First-principles data

Compound, Space group, System, Functional, Remark, Result
GaAlAs2, Cm, -, r2SCANh, -, calculated minimum direct band gap 1.746 eV
O3-type NaCoO2, -, P = 15 GPa, PBE, -, direction-averaged hole mass mh (harmonic mean) 3.497 mₑ
In3PSb2, I-4m2, +1% biaxial strain in the (001) plane, PET-MAD-S 1.6 (machine-learned potential), -, E(ε) − E(0) 1.255 meV/atom; average in-plane stress (σxx + σyy)/2 (tensile > 0) 0.632 GPa
SrAl2SnO6, R32, -, PBEsol, -, electron effective mass 0.25 mₑ
Ba2HfTiO6, P4/mmm, -, PBEsol+U, doubtful: it includes the strain energy of another functional's geometry, energy relative to the ordered Pmm2 structure -9.450 meV/atom
Mg2TiSiO6, R-3, R-3 order with 100% unlike pairs, PBEsol, -, formation energy from the elements -2.94 eV atom⁻¹
PbSi4Ge5, I-4m2, -, r2SCAN, -, calculated minimum direct band gap 0.204 eV
NaCuFeF6, P321, -, PBE+U, -, formation energy from the elements -2.46 eV atom⁻¹